Task: estimate the PBE+D3 result for CuPt-type GaAs$_{0.5}$Sb$_{0.5}$ (remark: doubtful).
Answer: mean density of states in a window of roughly ±0.4 eV centred on E$_F$ 0.036 states/eV per atom

Q: What does PBE give for the point defect $\mathrm{Mg_{Cu}}$ in AlCuSiSe$_4$ (C2, No. 5) (1 in 6) (remark: doubtful)?
A: The mean density of states in a window of roughly ±0.4 eV centred on E$_F$ is 0.263 states/eV per atom.

Q: What does vdW-DF-cx give for Mo$_3$VTe$_4$S$_4$ (Pm, No. 6)?
A: The mean density of states in a window of roughly ±0.4 eV centred on E$_F$ is 0.413 states/eV per atom.

Task: estimate the PBE result for the point defect $\mathrm{Hg_{Al}}$ (next to 6 Al and 6 W) in Al$_2$W$_3$HfC$_2$ (P3m1, No. 156) (1 in 8).
Answer: mean density of states in a window of roughly ±0.4 eV centred on E$_F$ 0.429 states/eV per atom